crystal, theory, remark, result
Er2Ti2O7 gate dielectric on GaN, r2SCAN with hybrid band edges, a learned potential made the glass; 4f levels left out, VBO (barrier for holes from GaN into Er2Ti2O7) 0.986 eV
PbSnO3/BiSc0.25In0.75O3 on PbSnO3(001), a dielectric-dependent hybrid+SOC, this method failed a lab check: barrier for electrons, conduction band lineup (BiSc0.25In0.75O3 measured from PbSnO3) 0.670 eV